Calculated properties

Task: estimate the HSE06+D3(BJ) result for C10H24Cu2N4O8 (P-1) (pressure: 1 GPa) (remark: not the ground state; doubtful).
Answer: electron band mass 5.14 mₑ

Task: estimate the DFT-r2SCAN result for Sc2TaNbO8 (Pnc2) (+2.4% biaxial strain in the (001) plane) (remark: doubtful: the result may have an error that comes from the set-up or the analysis).
Answer: electron band mass 1.23 mₑ

Q: What does DFT-PBEsol give for CdZn5S4Te2 (R3)?
A: The electron band mass is 0.14 mₑ.

Task: estimate the TPSS result for Mo4Te7Se (Cm) (remark: doubtful).
Answer: electron band mass 0.62 mₑ

Task: estimate the rev-vdW-DF2 result for Mo3WO12 (Cm) (remark: doubtful).
Answer: electron band mass 0.83 mₑ

Task: estimate the r2SCAN+D3(BJ)-ATM+SOC result for C12H24N2Se2 (P-1).
Answer: electron band mass 3.27 mₑ

Q: What does r2SCAN+D3(BJ) give for 3R-MoSe2 (R3m) (-2% uniaxial strain along [0001])?
A: The electron band mass is 0.61 mₑ.
As measured, MoSe2 (P63/mmc) has an electron mass of 0.8 m_e (monolayer).

Task: estimate the DFT-PBEsol result for Sc3GaAl2N6 (Cm) ([001] axis strained uniaxially by -0.8%).
Answer: electron band mass 0.72 mₑ

Q: What does DFT-PBEsol give for LaYAl2O6 (R32)?
A: The electron band mass is 1.32 mₑ.

Q: What does GFN1-xTB (tight binding) give for W3MoS8 (Imm2) (biaxial ε_∥ = -2%, (010) plane) (remark: doubtful: it relaxed to a cell whose proportions differ from the given one's by over 8%)?
A: The electron band mass is 1.10 mₑ.

Q: What does rVV10 give for C4S6 (P2_1/c) (ε_biax = -3% in the (010) plane, all other strains zero) (remark: doubtful)?
A: The electron band mass is 1.52 mₑ.

Q: What does r2SCAN+rVV10 give for C7H5Br2NO2 (P-1) (-1% uniaxial strain along [001]) (remark: doubtful)?
A: The electron band mass is 5.23 mₑ.